{"formula": "CsYZnSe3", "sg": "Cmcm", "case": "N substituting for Se (4-fold site), 1 in 18", "xc": "r²SCAN+D3(BJ)-ATM", "remark": "doubtful: the moment doesn't fit the electron count, so bands are partly filled on this k-mesh", "net spin magnetization integrated over the cell [Bohr magnetons]": 0.543, "maximum site-projected spin moment [Bohr magnetons]": 0.092}
{"formula": "Na2LiTlCl6", "sg": "R3", "case": "neutral Tl vacancy, 40-atom cell", "xc": "PBEsol", "net spin magnetization integrated over the cell [Bohr magnetons]": 3, "maximum site-projected spin moment [Bohr magnetons]": 0.422}
{"formula": "Cd₂HgZnTe₄", "sg": "Amm2, orthorhombic", "case": "Se replacing Te (Se_Te) (next to 2 Cd and 2 Hg), 1 in 16", "xc": "GW (G0W0@r²SCAN)", "theoretical widest DOS gap near the Fermi level E_F [eV]": 0.922, "theoretical occupied-unoccupied gap [eV]": 0.922}
{"formula": "L12 MnPt₃", "case": "Pd replacing Pt (Pd_Pt), 1 in 24", "xc": "PBEsol", "ΔE_sub [eV]": 0.16}
{"formula": "Sc₂GeTe", "sg": "P6₃/mmc, hexagonal", "xc": "LDA", "near-Fermi-level density of states (DOS, window half-width ≈ 0.2 eV) [states/eV per atom]": 0.223}
{"formula": "Pt5Ag6", "sg": "C2/m", "case": "(100) surface, 9.1 Å film", "xc": "HSE06", "theoretical bandgap energy [eV]": 0.00}
{"formula": "Ti₄CuSi₄", "sg": "C2/m, monoclinic", "xc": "r²SCAN", "unit-cell edge length a [Å]": 9.220, "unit cell dimension b [Å]": 3.621, "length of lattice vector c [Å]": 8.317, "mass density [g/cm³]": 4.682, "mean nearest-neighbour (NN) spacing [Å]": 2.425, "cell angle beta (conventional cell) [deg]": 110.2}
{"formula": "TiMoSe₄", "sg": "Cm, monoclinic", "case": "nanosheet, 3 layers", "xc": "r²SCAN+D3(BJ)-ATM", "near-Fermi-level density of states (DOS, window half-width ≈ 0.2 eV) [states/eV per atom]": 0.527}
{"formula": "TiWSi", "sg": "Pnma", "xc": "PBEsol", "ΔE_f [eV per atom]": -0.60}
{"formula": "Ti₅Ru₆Zn", "sg": "C2/m, monoclinic", "case": "Hf replacing Ti (Hf_Ti) (site 2 of 3), 1 in 10", "xc": "PBEsol", "near-Fermi-level density of states (DOS, window half-width ≈ 0.4 eV) [states/eV per atom]": 0.515}
{"formula": "Ca₃Ag₂Zn(101) surface", "sg": "P4/mmm, tetragonal", "case": "3.4 Å film", "xc": "r²SCAN+SOC", "work function φ [eV]": 3.03}
{"formula": "Hf₂VPt", "sg": "P4/mmm, tetragonal", "xc": "optB86b-vdW", "theoretical bandgap energy [eV]": 0.00}
{"formula": "Ta₄SiSe₈(001) surface", "sg": "F4̄3m, cubic", "case": "10.3 Å film", "xc": "PET-MAD-S 1.6 (machine-learned potential)", "γ_surf [J/m^2]": 0.30}
{"formula": "CoVO₄(001) surface", "sg": "C2/m, monoclinic", "case": "11.8 Å film", "xc": "PET-OMat-S (machine-learned potential)", "γ_surf [J/m^2]": 0.47}
{"formula": "ZrTi₂N₃", "sg": "I4/mmm, tetragonal", "case": "neutral Zr vacancy defect (Vac_Zr), 30-atom cell, from the pure elements", "xc": "PBEsol", "E_form [eV]": 3.71}
{"formula": "TiMo3S7Se", "sg": "Pm", "case": "neutral Mo vacancy (next to 4 S and 2 Se), 24-atom cell, from the pure elements", "xc": "PET-OMat-S (machine-learned potential)", "remark": "doubtful: it includes the strain energy of another functional's geometry", "E_form [eV]": 5.65}
{"formula": "Ca₂Mg₁₀Al₃Ga", "sg": "C2, monoclinic", "xc": "HSE06", "ΔE_f [eV per atom]": -0.09}
{"formula": "YAuSi", "sg": "P6₃/mmc, hexagonal", "case": "neutral Au on the Si site (Au_Si), 24-atom cell, from the pure elements", "xc": "OFR2", "remark": "doubtful: it includes the strain energy of another functional's geometry", "E_form [eV]": 0.76}
{"formula": "ScClI2", "sg": "C2/m", "xc": "GLLB-SC", "m_h* (harmonic average over directions) [m₀]": 0.886}
{"formula": "Mg2VI6", "sg": "P-31m", "case": "sheet, 2 layers", "xc": "r²SCAN+D3(BJ)", "theoretical bandgap energy [eV]": 2.41}
{"formula": "In5Al2PAs6", "sg": "Imm2", "case": "neutral H interstitial, 28-atom cell, from the pure elements", "xc": "r²SCAN", "E_form [eV]": 1.97}
{"formula": "Nb₄AuZnC₂", "sg": "P6̄m2, hexagonal", "xc": "HSE06", "near-Fermi-level density of states (DOS, window half-width ≈ 0.4 eV) [states/eV per atom]": 0.385}
{"formula": "K₂AgSb", "sg": "Cmcm, orthorhombic", "case": "Se replacing Sb (Se_Sb), 8.33% Se", "xc": "r²SCAN+D3(BJ)", "theoretical widest DOS gap near the Fermi level E_F [eV]": 1.436, "theoretical occupied-unoccupied gap [eV]": 0.000}
{"formula": "Ba₂OFAt", "sg": "C2/m, monoclinic", "case": "neutral F vacancy defect (Vac_F), 30-atom cell, from the pure elements", "xc": "PBEsol", "E_form [eV]": 6.11}